Formula  Space group  Functional  Formation energy from the elements [eV atom⁻¹]
YGaO3  R3c  GGA-PBEsol  -2.80